According to r²SCAN, CaAg2MgF6 in P21/c has a bulk over shear modulus of 3.08, a longitudinal sound speed of 4.90 km/s, a transverse sound speed of 2.33 km/s, a mean sound speed of 2.63 km/s, a Debye temperature of 329 K and a minimum lattice thermal conductivity of 0.94 W/(m K).

At the r²SCAN level, PrPm2N3 in P-3m1 shows an electron effective mass of 0.12 electron masses.

At the r²SCAN level, LaMgZn2 in No. 194 shows a states at the Fermi level of 0.37 per eV per atom.

At the r2SCAN+rVV10 level, C16H13NO7Zn in No. 2 shows a distance to the next valence band of 0.28 eV.

At the HSE level, CuUBr6 in No. 5 shows a calculated least direct gap of 1.84 eV.

According to r2SCAN+rVV10, C13H11ClN2OPt in P-1 has a field gradient Vzz (O) of 13.0 ×10²¹ V/m², a field gradient's asymmetry (O) of 0.24, a quadrupole coupling size (O) of 8.06 MHz, a highest NQR line (O) of 2.39 MHz, a field gradient Vzz (Cl) of 17.3 ×10²¹ V/m² and a field gradient's asymmetry (Cl) of 0.24.

At the r²SCAN level, VRuRh2 in No. 123 shows a states at the Fermi level of 0.80 per eV per atom.

At the r2SCAN+rVV10 level, LaPtSb in P63/mmc shows a states at the Fermi level per eV per atom of its element (La 5d) of 0.47, a states at the Fermi level per eV per atom of its element (La 4f) of 0.036, a states at the Fermi level per eV per atom of its element (Pt 5d) of 0.054, a states at the Fermi level per eV per atom of its element (Sb 5s) of 0.005 and a states at the Fermi level per eV per atom of its element (Sb 5p) of 0.082.

According to r2SCAN+rVV10, C26H30Cl2F2N4O2Pd in No. 2 has an energy above hull of 197 meV/atom, a cohesive energy of 4.79 eV/atom and a density of 1.72 g/cm³.

At the r²SCAN level, Ca2ZnPtO6 in No. 14 shows a states at the Fermi level per eV per atom of its element (Ca 3d) of 0.055, a states at the Fermi level per eV per atom of its element (Zn 3d) of 0.082, a states at the Fermi level per eV per atom of its element (Pt 5d) of 1.33 and a states at the Fermi level per eV per atom of its element (O 2p) of 0.43.

At the r2SCAN+U+rVV10 shifted to the HSE06 gap level, MnGe3I8 in No. 166 shows a refractive index at 589 nm (across c) of 2.93 and a refractive index at 589 nm (along c) of 2.74.

According to r²SCAN, Sc8Co2In in No. 44 has a states at the Fermi level per eV per atom of its element (Sc 3d) of 0.55, a states at the Fermi level per eV per atom of its element (Co 3d) of 0.24, a states at the Fermi level per eV per atom of its element (In 5s) of 0.011 and a states at the Fermi level per eV per atom of its element (In 5p) of 0.18.